Task: estimate the transition-state theory on r²SCAN+rVV10 result for the etch step (*Si)GeH2(OH) + HCl(g) → *SiH + GeH2Cl(OH)(g) (HCl breaking the last Ge-Si back bond) on Si(111):H (1 H per top Si) (cell area 1.15 nm²) (remark: this method missed its lab check on barriers).
Answer: common logarithm of the rate in s⁻¹ per empty site for crossing the barrier from the gas at 1 Torr and 25 °C -18.9, common logarithm of the rate in s⁻¹ per empty site for crossing the barrier from the gas at 1 Torr and 250 °C -9.7, common logarithm of the rate in s⁻¹ per empty site for crossing the barrier from the gas at 1 Torr and 600 °C -4.7, log10 of the forward rate constant (s⁻¹) at 25 °C, starting from the adsorbed reactant -15.8, log10 of the forward rate constant (s⁻¹) at 250 °C, starting from the adsorbed reactant -3.8 and log10 of the forward rate constant (s⁻¹) at 600 °C, starting from the adsorbed reactant 2.6